DFT results

monoclinic Y$_{6}$InGe$_{2}$Te$_{3}$ (C2/m, no. 12)
functional: r2SCAN+rVV10
average volume of yttrium atoms by Bader partitioning: 17.0 Å³
average volume of indium atoms by Bader partitioning: 39.8 Å³
average volume of germanium atoms by Bader partitioning: 36.2 Å³
average volume of tellurium atoms by Bader partitioning: 40.9 Å³

triclinic C$_{18}$H$_{12}$CuS$_{12}$ (P$\bar{1}$, no. 2)
functional: r2SCAN+rVV10
E$_{f}$: 0.10 eV/atom